DFT results

| compound | space group | method | result |
|---|---|---|---|
| triclinic Ag₂HgSiTe₃Se | #1 | r2SCAN+rVV10 | volume per atom 29.6 Å³/atom |
| GdWGe | P4/nmm | r2SCAN meta-GGA | average vacancy-set energy 1.77 eV |
| trigonal K₂PtC₂ (potassium platinum carbide) | #164 | r2SCAN+rVV10 | crystallographic density D_x 4.26 g/cm³; formation energy with respect to competing phases -35 meV atom⁻¹; cohesive energy 4.82 eV atom⁻¹ |
| monoclinic Tl₂ZrTe₃ (thallium zirconium telluride) | #11 | r2SCAN meta-GGA | bulk elastic modulus 24 GPa |